Formula & System & Functional & Remark & Result \\
\hline
N on O's site in amorphous In2O3 & at an O site originally bonded to In at 2.10 Å, In at 2.18 Å, In at 2.21 Å, In at 2.22 Å & DFT-HSE06 & a learned potential made the glass; not checked against measurements, and a related check on crystals missed; a single hole may be bound too weakly; one site in one model & U_eff -0.54 eV \\
an O vacancy near the interface of amorphous ZrO2 on amorphous SiO2 & 5.6 Å into the amorphous ZrO2 from interface 1, at a site bonded to 3 Zr & DFT-r2SCAN & one site in one model; a lower structure may be missing; the same calculation in HSE06 missed its lab check & effective electron correlation energy, U_eff, of the defect in charge state +1 0.49 eV \\
interstitial O in amorphous Ga-Zn-O with an Ga/Zn atomic ratio of 1/1 & at a site where it rests at charge 0 as a peroxide ion, with O bonded to Zn at 1.99 Å, Ga at 2.01 Å, and O bonded to Ga at 1.89 Å & HISS & a learned potential made the glass; not checked against measurements, and a related check on crystals missed; a single hole may be bound too weakly; one site in one model; includes a lasting rearrangement of the glass & U_eff -0.53 eV \\
substitutional N on the O site in amorphous In-Zn-O (In:Zn = 2:1) & O site, first-shell In at 2.07, 2.15, 2.23 and 2.52 Å in the undefected cell & HISS & a learned potential made the glass; not checked against measurements, and a related check on crystals missed; a single hole may be bound too weakly; one site in one model & U_eff -0.27 eV \\
interstitial H near the interface of nitrided SiO2 on 4H-SiC(11-20) & 3.8 Å into the 4H-SiC from interface 2, bonded to 1 C + 1 Si at charge +1, bonded to 3 Si at charge -1 & HISS & one site in one model; the same calculation in HSE06 missed its lab check & effective electron correlation energy, U_eff, of the defect in charge state 0 -1.40 eV \\
an O vacancy near the interface of monoclinic HfO2(001) on amorphous SiO2 & 3.4 Å into the amorphous SiO2 from interface 1, at a site bonded to 2 Si & HISS & one site in one model; the same calculation in HSE06 missed its lab check & effective electron correlation energy, U_eff, of the defect in charge state +1 -0.45 eV; effective electron correlation energy, U_eff, of the defect in charge state 0 3.95 eV; effective electron correlation energy, U_eff, of the defect in charge state -1 -0.18 eV \\
an As vacancy near the interface of Al2O3 on cation-terminated In0.5Ga0.5As(001) & 7.9 Å into the In0.5Ga0.5As from interface 2, the lower cation-terminated (001) face of In0.5Ga0.5As against Al2O3, at a site bonded to 2 Ga + 2 In & DFT-r2SCAN & one site in one model; the defect moves or rebonds away from this site; includes a wider rearrangement of the stack; not converged with the cell's size; the same calculation in HSE06 missed its lab check & effective electron correlation energy, U_eff, of the defect in charge state -2 -0.09 eV \\
self-trapped-hole peroxide state (q = +2) in a-In-Ga-Zn-O with In:Ga:Zn = 3:1:1 & on atoms within a few Å of an O site at the top of the valence band, originally bonded to Zn at 1.98 Å, Ga at 2.01 Å, In at 2.14 Å, In at 2.27 Å & DFT-r2SCAN & a learned potential made the glass; not checked against measurements, and a related check on crystals missed; a single hole may be bound too weakly; one site in one model; the holes would rather be in the valence band & U_eff -0.08 eV \\
H interstitial near the Si(001) interface with Si$_{2}$N$_{2}$O & distance to interface 2 = 4.5 Å, in a-Si$_{2}$N$_{2}$O, CN(N) = 1 at q = +1, CN(Si) = 2 at q = -1 & HISS & one site in one model; its depth differs with its charge; the same calculation in HSE06 missed its lab check & effective electron correlation energy, U_eff, of the defect in charge state 0 -4.17 eV \\
a Ge vacancy near the interface of pseudomorphic Si0.75Ge0.25 on Si(001) & 3.4 Å into the Si0.75Ge0.25 from interface 1, at a site bonded to 2 Ge + 2 Si & HISS & one site in one model; includes a wider rearrangement of the stack; the same calculation in HSE06 missed its lab check & effective electron correlation energy, U_eff, of the defect in charge state +1 -0.04 eV; effective electron correlation energy, U_eff, of the defect in charge state 0 0.73 eV; effective electron correlation energy, U_eff, of the defect in charge state -1 0.29 eV \\
O-vacancy defect near the interface of an amorphous SiO$_{2}$ film on amorphous InGaZnO$_{4}$ & 0.7 Å deep in the a-InGaZnO$_{4}$ layer measured from interface 2, bonded to 1 In, 1 Si and 1 Zn & DFT-r2SCAN & one site in one model; a lower structure may be missing; the same calculation in HSE06 missed its lab check & effective electron correlation energy, U_eff, of the defect in charge state +1 -2.96 eV \\
a-Ga$_{2}$O$_{3}$ with interstitial O & peroxo species when q = 0, r(O–Ga) = 1.89, 2.02 Å and, for the partner atom, r(O′–Ga) = 1.88, 2.05 Å & DFT-HSE06 & a learned potential made the glass; not checked against measurements, and a related check on crystals missed; a single hole may be bound too weakly; one site in one model & U_eff -1.11 eV \\
an N vacancy near the interface of Si3N4 on the polar faces of GaN & 1.4 Å into the amorphous Si3N4 from interface 2, the N face, (000-1), of GaN against Si3N4, at a site bonded to 3 Si & DFT-HSE06 & one site in one model; not converged with the cell's size; this method missed its lab check & effective electron correlation energy, U_eff, of the defect in charge state 0 -1.10 eV \\
interstitial O in amorphous In-Zn-O with an In/Zn atomic ratio of 5/1 & site with a peroxide configuration at q = 0, O–Zn and O–In bonds of 1.95 and 2.36 Å on one O and 2.12 and 2.15 Å on the other, respectively & HISS & a learned potential made the glass; not checked against measurements, and a related check on crystals missed; a single hole may be bound too weakly; one site in one model & U_eff -1.59 eV \\
an O vacancy near the interface of SiO2 on Si(001) under 1.5% biaxial tension & 2.7 Å into the amorphous SiO2 from interface 1, at a site bonded to 2 Si & HISS & one site in one model; not converged with the cell's size; the same calculation in HSE06 missed its lab check & effective electron correlation energy, U_eff, of the defect in charge state +1 -2.96 eV \\
self-trapped-hole peroxide state (q = +2) in a-In-Ga-Zn-O with In:Ga:Zn = 1:4:1 & in the few-Å vicinity of a VBM O atom, initially threefold coordinated (Ga 1.82 Å, Zn 2.00 Å, In 2.12 Å) & DD-PBE0 & a learned potential made the glass; not checked against measurements, and a related check on crystals missed; a single hole may be bound too weakly; one site in one model & U_eff -0.19 eV \\